DFT results

* Mg4NiCu2 (space group R-3m), neutral Mg-on-Ni antisite, 28-atom cell: AM05 density of electronic states g(E) within roughly 0.4 eV on either side of the Fermi level 0.364 states/eV per atom
* SrMg2PtIn (space group I4mm), neutral strontium-site vacancy (V_Sr), calculated in a cell of 25 atoms: DFT (PBEsol) density of electronic states g(E) within roughly 0.4 eV on either side of the Fermi level 0.468 states/eV per atom
* Co3Ni5Cu2 (space group P3m1), nickel-site aluminum (Al_Ni) (site 5 of 5), 20% Al doping: DFT (PBEsol) density of electronic states g(E) within roughly 0.4 eV on either side of the Fermi level 1.037 states/eV per atom, spin polarization P close to the Fermi level -61.48 %, max. atomic spin moment m_s 1.762 μ_B
* Hf2Mo3Ge4 (space group P21/c), As substituting for Ge (next to 1 Ge, 3 Hf and 5 Mo), 1 in 16: DFT (r2SCAN) density of electronic states g(E) within roughly 0.4 eV on either side of the Fermi level 0.592 states/eV per atom
* GeSiCSn (space group Pmm2), carbon-site boron (B_C) (next to 4 Sn), 1-in-8 replacement: vdW-DF2 density of electronic states g(E) within roughly 0.4 eV on either side of the Fermi level 0.116 states/eV per atom
* Mg4Rh5Zn (space group P4/mmm), neutral Mg vacancy (8-fold site), 40-atom cell: r2SCAN+SOC density of electronic states g(E) within roughly 0.4 eV on either side of the Fermi level 0.784 states/eV per atom
* ZrIrSi (space group Pnma): mBEEF density of electronic states g(E) within roughly 0.4 eV on either side of the Fermi level 0.502 states/eV per atom
* La5CoAu2 (space group Pbam): MVS density of electronic states g(E) within roughly 0.4 eV on either side of the Fermi level 1.024 states/eV per atom
* AgSn2TeSe3 (space group R-3m), neutral selenium-on-silver antisite defect (Se_Ag), calculated in a cell of 28 atoms: DFT (r2SCAN) density of electronic states g(E) within roughly 0.4 eV on either side of the Fermi level 0.338 states/eV per atom
* CrSi (space group P4/nmm): vdW-DF3-opt1 density of electronic states g(E) within roughly 0.4 eV on either side of the Fermi level 0.457 states/eV per atom
* MoAl4 (space group Cm), molybdenum-site magnesium (Mg_Mo) (10-fold site), 1-in-6 replacement: HSEsol density of electronic states g(E) within roughly 0.4 eV on either side of the Fermi level 0.203 states/eV per atom
* Fe3Pt6MnNi2 (space group C2/m): hybrid DFT (HSE06) (remark: not the ground state) density of electronic states g(E) within roughly 0.4 eV on either side of the Fermi level 0.297 states/eV per atom, spin polarization P close to the Fermi level -34.15 %, max. atomic spin moment m_s 4.279 μ_B, FePt2Ni–FePt2Mn mixing energy (P4/mmm endmembers as reference) 18.51 meV per atom
* TiPd2 (space group I4/mmm): SOGGA density of electronic states g(E) within roughly 0.4 eV on either side of the Fermi level 0.644 states/eV per atom
* Sc3NiAu2 (space group P4/mmm), gold-site platinum (Pt_Au), 1-in-8 replacement: vdW-DF-cx density of electronic states g(E) within roughly 0.4 eV on either side of the Fermi level 0.764 states/eV per atom
* ZrZnInAl (space group Pmmm), zinc-site lithium (Li_Zn), 1-in-8 replacement: DFT-LDA density of electronic states g(E) within roughly 0.4 eV on either side of the Fermi level 0.296 states/eV per atom
* Nb2AlC MAX phase, bismuth incorporated on the aluminum sublattice, 1 of 8 replaced: DFT (PBEsol) density of electronic states g(E) within roughly 0.4 eV on either side of the Fermi level 0.394 states/eV per atom
* Pt3Al (space group Pm-3m), Ti substituting for Pt, 4.17% Ti: MS-PBEl density of electronic states g(E) within roughly 0.4 eV on either side of the Fermi level 0.417 states/eV per atom
* Hf2Ti2Al3 (space group Cmmm): DFT-LDA density of electronic states g(E) within roughly 0.4 eV on either side of the Fermi level 0.631 states/eV per atom
* W3B2 (space group P4/mbm), boron-site carbon (C_B), 1-in-12 replacement: DFT (PBEsol) density of electronic states g(E) within roughly 0.4 eV on either side of the Fermi level 0.437 states/eV per atom
* Mg6Ir (space group Cmcm), neutral iridium-on-magnesium antisite defect (Ir_Mg) (next to 2 Ir and 7 Mg), calculated in a cell of 42 atoms: hybrid DFT (HSE06) density of electronic states g(E) within roughly 0.4 eV on either side of the Fermi level 0.375 states/eV per atom
* ZrI2Cl (space group Ama2), Ta substituting for Zr, 1 in 8: HSE12 (remark: doubtful) density of electronic states g(E) within roughly 0.4 eV on either side of the Fermi level 0.169 states/eV per atom
* SrPtAu11 (space group P-1), gold-site nickel (Ni_Au) (next to 11 Au, 1 Pt and 1 Sr), 1-in-22 replacement: DFT (r2SCAN) density of electronic states g(E) within roughly 0.4 eV on either side of the Fermi level 0.369 states/eV per atom
* Ta4GaAlC2 (space group P-6m2), carbon-site boron (B_C), 1-in-8 replacement: DFT (r2SCAN) density of electronic states g(E) within roughly 0.4 eV on either side of the Fermi level 0.304 states/eV per atom
* V3B2 (space group P4/mbm): MS-PBEl density of electronic states g(E) within roughly 0.4 eV on either side of the Fermi level 0.375 states/eV per atom
* URuSn (space group P-62m): PBEsol+SOC density of electronic states g(E) within roughly 0.4 eV on either side of the Fermi level 1.692 states/eV per atom, max. atomic spin moment m_s 1.184 μ_B, magnitude of the largest atomic orbital magnetic moment 1.692 μ_B
* MgLa2Sn8 (space group Cmmm), tin-site gallium (Ga_Sn) (site 2 of 3), 1-in-24 replacement: AM05 density of electronic states g(E) within roughly 0.4 eV on either side of the Fermi level 0.538 states/eV per atom
* Cu4TlS3 (space group P4/mmm), neutral copper self-interstitial (Cu_i), calculated in a cell of 32 atoms: DFT (PBEsol) density of electronic states g(E) within roughly 0.4 eV on either side of the Fermi level 0.409 states/eV per atom
* Ru2Co3NiAl6 (space group Pmmm), neutral Ni-on-Al antisite (next to 6 Al, 4 Co, 2 Ni and 2 Ru), 24-atom cell: DFT (PBEsol) density of electronic states g(E) within roughly 0.4 eV on either side of the Fermi level 0.619 states/eV per atom, spin polarization P close to the Fermi level -4.23 %, total spin moment per cell 1.489 μ_B, max. atomic spin moment m_s 0.379 μ_B
* Y5Ga3Ge (space group Cm): hybrid DFT (HSE06) density of electronic states g(E) within roughly 0.4 eV on either side of the Fermi level 0.541 states/eV per atom, Y5Ga4–Y5Ge4 mixing energy (C2/m endmembers as reference) -7.906 meV per atom
* V2MoCr (space group P4/mmm), neutral chromium-site vacancy (v_Cr), calculated in a cell of 32 atoms: DFT (PBEsol) density of electronic states g(E) within roughly 0.4 eV on either side of the Fermi level 0.945 states/eV per atom
* Hf4Ta4GaSi3 (space group P2): DFT (PBEsol) density of electronic states g(E) within roughly 0.4 eV on either side of the Fermi level 0.491 states/eV per atom, G_VRH 120.9 GPa, isotropic Young's modulus in the Voigt–Reuss–Hill (VRH) scheme 296.2 GPa, highest Γ-point phonon frequency of the simulation cell 388.9 1/cm, HfTaGa–HfTaSi mixing energy (Ima2 endmembers as reference) -3.286 meV per atom, Hill-averaged Poisson ratio 0.225
* Sc2PdCu (space group Fm-3m), neutral palladium-site vacancy (V_Pd), calculated in a cell of 32 atoms: DFT (r2SCAN) density of electronic states g(E) within roughly 0.4 eV on either side of the Fermi level 0.703 states/eV per atom